Computed values

(11-20)-oriented ordered Ga$_{0.5}$Al$_{0.5}$N surface in P3m1, 7.9 Å film | PBE (remark: doubtful: it includes the strain energy of another functional's geometry) | E$_{surf}$ 2.0 J m-2
FeCl$_2$ in R-3m, 2D sheet, 4 layers | PBE | net magnetic moment μ 1.3 μB per atom
Mg2SnS3 in Immm, (010) surface, 11.0 Å film | optB86b-vdW | EA 2.8 eV
Cs$_3$RbWSeO$_6$ in P3 | LDA | E$_{mix}$ (ref. Cs$_4$WSeO$_6$ and Rb$_4$WSeO$_6$, both P3) -2.242 meV per atom
Mg$_3$CdMn$_2$O$_6$ in Cm | PBEsol | density 4.202 g/cm³ | average nearest-neighbor distance ⟨d$_{NN}$⟩ 2.005 angstrom | cell parameter a 17.71 angstrom | lattice parameter b 3.332 angstrom | c-axis length 5.238 angstrom | lattice angle β of the conventional cell 90.27 °
HfSSe in P2/m, 2D sheet, 3 layers | optB88-vdW | directional harmonic mean hole mass ⟨1/m$_h$*⟩⁻¹ 0.195 m0
ordered PbS$_{0.5}$Se$_{0.5}$ in R-3m, neutral sulfur vacancy (V$_\text{S}$), 28-atom cell, from the pure elements | PBEsol (remark: doubtful) | E$_f$ 1.7 eV
(110)-oriented PdSn$_4$ surface in Ccce, 8.4 Å film | PBE (remark: doubtful: it includes the strain energy of another functional's geometry) | E$_{surf}$ 0.5 J m-2
InSbTe$_3$ in R3m, 2D sheet, 1 layer | SevenNet-0 (machine-learned potential) (remark: doubtful: it includes the strain energy of another functional's geometry) | E$_{form}$ -0.2 eV/atom
GaAlO3 in R32, neutral Al vacancy, 40-atom cell, from the pure elements | PET-OMat-S (machine-learned potential) | E$_f$ 11.6 eV
Ti$_{12}$AlIn$_3$N$_4$ in Im-3m | PBEsol | density of states within about 0.4 eV of the Fermi energy 1.019 states/eV per atom
(110)-oriented CoCu$_2$ surface in Fm-3m, 7.8 Å film | PBE | E$_{surf}$ 1.1 J m-2
BiAsSb$_2$S$_6$ in Cm | HSE06 (remark: doubtful: it includes the strain energy of another functional's geometry) | E$_{mix}$ (ref. BiSbS$_3$ and AsSbS$_3$, both C2/m) 5.589 meV per atom
hexagonal Pd$_2$Ge in P-62m | PET-MAD-S 1.6 (machine-learned potential) | atomic volume 15 Å^3/atom
zinc-blende BeSe in F-43m, neutral H interstitial, 54-atom cell, Be-rich | PBEsol | E$_f$ 2.5 eV
TiNbAl6 in C2/m, neutral Al vacancy (next to 8 Al, 1 Nb and 3 Ti), 24-atom cell, from the pure elements | r2SCAN | E$_f$ 2.9 eV
PtNiSi$_2$ in Pmn2$_1$ | PBE | density of states within about 0.2 eV of the Fermi energy 0.282 states/eV per atom
In3Ga2PAs4 in Cm | r2SCAN | calculated largest energy gap near the Fermi level 0.261 eV | calculated HOMO-LUMO energy gap ΔE$_{HL}$ 0.261 eV
YNbO$_4$ in P2$_1$, lanthanum substituting for yttrium (La$_\text{Y}$), 1 in 4 | HSE06@PBE | calculated largest energy gap near the Fermi level 4.366 eV | calculated HOMO-LUMO energy gap ΔE$_{HL}$ 4.366 eV; vs experiment: undoped YNbO4 (C2/c): optical gap = 4.3 eV (luminescence excitation spectrum)
(100)-oriented Al$_3$N$_2$P surface in Imm2, 6.7 Å film | PBE | EA 3.4 eV
AlB2P2Sb in P3m1, (11-20) surface, 7.2 Å film | PBE | EA 4.5 eV
GeSb$_2$S$_2$Te$_2$ in R3m, 2D sheet, 1 layer | HSE06 (remark: doubtful) | EA 5.9 eV
(11-20)-oriented CuPt-ordered GaP$_{0.5}$As$_{0.5}$ surface in R3m, 7.8 Å film | PBEsol | EA 4.2 eV
PtSSe in P3m1 | PBEsol | average band velocity magnitude at E$_F$ 3.535 10⁵ m/s
ordered Al$_{0.75}$In$_{0.25}$ in R-3m, neutral indium-on-aluminum antisite defect (In$_\text{Al}$), under -1.5% of biaxial strain in the (111) plane, 36-atom cell, In-rich | MACE-MPA-0 (machine-learned potential) | E$_f$ 0.5 eV
Hf$_2$ZrS$_6$ in P-31m, 2D sheet, 2 layers | PBE+D3(BJ) | EA 5.3 eV
(100)-oriented V$_2$RhCoGe$_2$ surface in Pmn2$_1$, 5.6 Å film | PBEsol | workfunction 4.6 eV
TaGe$_2$, (0001)-oriented slab, about 11 Å thick, with As for the outermost Ge | PBE | workfunction 4.3 eV
wurtzite-derived ZnSiN$_2$ | PBEsol | atomic volume 10 Å^3/atom
Ca3SiGe5 in R3 | PBE | density of states within about 0.4 eV of the Fermi energy 0.141 states/eV per atom | E$_{mix}$ (ref. CaGe$_2$ and CaSi$_2$, both P-3m1) 6.663 meV per atom
KCd$_{13}$ in Fm-3c, indium substituting for cadmium (In$_\text{Cd}$) (12-fold site), 1 in 26 | PBEsol | cell parameter a 13.67 angstrom | avg. dopant–NN distance (12 neighbors) 2.996 angstrom | change in average atomic volume 0.519 %
HfSnS$_4$ in P-3m1, iron substituting for hafnium (Fe$_\text{Hf}$), 1 in 4 | r2SCAN+rVV10 | calculated HOMO-LUMO energy gap ΔE$_{HL}$ 0.000 eV